Computed values

Bi1 Pt4 Sb3 Sc4 (#215) by SCAN (remark: doubtful: it includes the strain energy of another functional's geometry) => energy of formation -1.38 eV/atom
As1 Au1 Te4 (#12) by PET-OMat-S (machine-learned potential) => energy of formation -0.03 eV/atom
Sr4Po3S (Pm-3m) by r2SCAN => energy of formation -1.85 eV/atom
F6 Ir1 Sn1 (#148) by vdW-DF-cx => energy of formation -1.97 eV/atom
Bi1 C1 In1 O1 Y6 (#216) by AM05 (remark: doubtful: it includes the strain energy of another functional's geometry) => energy of formation -1.05 eV/atom
Se4 Te1 Zn5 (#44) by r2SCAN => energy of formation -0.78 eV/atom
Pt1 Si1 Zn1 (#216) by HSE06 (remark: doubtful: it includes the strain energy of another functional's geometry) => energy of formation -0.49 eV/atom
Al2 Ba2 Mo1 O9 Sr1 (#164) by r2SCAN+D3(BJ)-ATM => energy of formation -3.04 eV/atom
Ag2 Al1 In1 S2 Se2 (#1) by MACE-MPA-0 (machine-learned potential) => energy of formation -0.57 eV/atom
Se2 Te1 Zn3 (#156) by r2SCAN => energy of formation -0.72 eV/atom
K2InBiI6 (R3) by HSE06 => energy of formation -1.04 eV/atom
CaLuS2 (P4/mmm) by TM => energy of formation -2.08 eV/atom
Ga5PBi2Sb2 (R3m) by MACE-MPA-0 (machine-learned potential) => energy of formation -0.09 eV/atom
Ba1 Pt1 Se1 (#194) by r2SCAN => energy of formation -1.33 eV/atom
Ba2ZnCuP2 (P-6m2) by PBEsol => energy of formation -0.76 eV/atom
V2Mo2SSe7 (P3m1) by rev-vdW-DF2 (remark: doubtful: it includes the strain energy of another functional's geometry) => energy of formation -0.74 eV/atom
AuGa (Pnma) by LDA (remark: doubtful: it includes the strain energy of another functional's geometry) => energy of formation -0.25 eV/atom
Hg3 S1 Se1 Te2 Zn1 (#38) by PBEsol => energy of formation -0.23 eV/atom
BaPtGa2 (R-3m) by revTPSS (remark: doubtful: it includes the strain energy of another functional's geometry) => energy of formation -0.66 eV/atom
Al1 O6 Pb2 Ta1 (#148) by MACE-MPA-0 (machine-learned potential) => energy of formation -2.36 eV/atom
LaZnHfAs3 (P21/m) by r2SCAN+D3(BJ)-ATM => energy of formation -1.11 eV/atom
YWN3 (R3c) by PBEsol => energy of formation -1.10 eV/atom
NiPd5In2Sn4 (Immm) by r2SCAN => energy of formation -0.45 eV/atom
Mg1 Se3 Te2 Zn4 (#8) by PET-MAD-S 1.6 (machine-learned potential) => energy of formation -0.86 eV/atom